[r2SCAN+D4] WO2F2 (space group Pmc21): net magnetic moment = 0.00 μB per atom
[r2SCAN] AlW3V4 (space group R3m): bulk modulus = 205 GPa
[r2SCANh] Mg8Hg4Zn4TeS15 (space group Cm): volume = 23.0 Å³ per atom
[r2SCAN] Zr3Pd4 (space group R-3): density = 9.19 g/cm³, energy above competing phases = 19 meV/atom, cohesive energy = 5.50 eV/atom, states at Fermi level = 0.55 per eV per atom